[r2SCAN] yttrium germanide Y₂Ge₃ (Immm, No. 71): magnetization M = 0.00 μB per atom
[r2SCANh] γ-Ge₃N₄: magnetization M = 0.00 μB per atom
[r2SCAN] nickel germanide Ni₅Ge₃ (R3̄m, No. 166): magnetization M = 0.00 μB per atom
[r2SCAN] ZnHfN2 (Pna21): magnetization M = 0.00 μB per atom
[r2SCAN+U] Sr₃LaMnCrO₈ (Amm2, No. 38): magnetization M = 0.00 μB per atom
[PBEsol] YHf6N9 (R-3): magnetization M = 0.00 μB per atom
[r2SCAN] Hf₃CN₂ (Immm, No. 71): magnetization M = 0.00 μB per atom
[r2SCAN] TaAu2 (P4/nmm): magnetization M = 0.00 μB per atom
[r2SCAN] scandium cobalt phosphide ScCo₂P₂ (I4/mmm, No. 139): magnetization M = 0.00 μB per atom
[r2SCAN] Ti17S20 (R3m) (remark: the magnetic order is undecided): magnetization M = 0.06 μB per atom
[r2SCAN] Ba₂Ag₂ZnO₂Se₂ (Cmce, No. 64): magnetization M = 0.00 μB per atom
[r2SCAN] nickel hafnium oxide NiHf₃₁O₆₄ (Cmm2, No. 35): magnetization M = 0.00 μB per atom
[r2SCAN] Li3Mg13Al13As4Se8S20 (P-42m): magnetization M = 0.00 μB per atom
[r2SCAN] ordered Mg₀.₂₅Zn₀.₇₅O (Cm, No. 8): magnetization M = 0.00 μB per atom
[r2SCAN+rVV10] KSn2Sb2 (C2/m): magnetization M = 0.00 μB per atom
[r2SCAN] Fe7Pt (Im-3m): magnetization M = 2.47 μB per atom
[r2SCAN] Ag₄Mg₈Al₃CrTe₁₆ (P4̄m2, No. 115) (remark: the magnetic order is undecided): magnetization M = 0.09 μB per atom
[r2SCAN] calcium aluminum silicide Ca₆AlSi₂ (Pnma, No. 62): magnetization M = 0.00 μB per atom
[r2SCAN] Sc₂GeSe (P4/nmm, No. 129): magnetization M = 0.00 μB per atom
[r2SCAN] bismuth scandium molybdenum sulfide Bi₄Sc₁₁MoS₂₄ (Pm, No. 6) (remark: the magnetic order is undecided): magnetization M = 0.07 μB per atom
[r2SCAN] Zr3NbMoMnGe3 (Pmn21): magnetization M = 0.00 μB per atom
[r2SCAN+rVV10] intermetallic Cs₂Ti₉Pb₅Bi₆ (Fmmm, No. 69) (remark: the magnetic order is undecided): magnetization M = 0.10 μB per atom
[HSE06] Gd4Si3O12 (R3) (remark: the magnetic order is undecided): magnetization M = 0.37 μB per atom
[r2SCAN] chromium rhenium boride CrReB₄ (Pmma, No. 51): magnetization M = 0.00 μB per atom
[r2SCAN] Zr5AsP3 (Cm): magnetization M = 0.00 μB per atom
[r2SCAN+rVV10] magnesium aluminum sulfide MgAl₂S₄ (R3̄m, No. 166): magnetization M = 0.00 μB per atom
[r2SCANh] Ag2InGaO4 (P-3m1): magnetization M = 0.00 μB per atom
[r2SCAN] intermetallic Er₄Ir₃Pt₉ (Pm3̄m, No. 221) (remark: 4f moments left out): magnetization M = 0.00 μB per atom
[r2SCAN] intermetallic La₃Lu₃MoSn₂ (P6̄2m, No. 189): magnetization M = 0.00 μB per atom
[r2SCAN+rVV10] Li₁₂Ag₁₂Cu₁₀Se₃I₃₂ (P2, No. 3) (remark: the magnetic order is undecided): magnetization M = 0.00 μB per atom
[HSE06] La7IrO12 (R-3): magnetization M = 0.00 μB per atom
[r2SCAN] intermetallic MnNi₂Pt₃ (Cmmm, No. 65): magnetization M = 1.11 μB per atom